Calculated properties

Sr2RuCuZn6 (C2/m, No. 12), +3% biaxial strain in the (001) plane / PBEsol / mean atomic volume 20.6 A^3/atom
SbO2IF8 (P21/c), at 8 GPa / r2SCAN+D3(BJ) (remark: doubtful) / relative volume change -18.78 %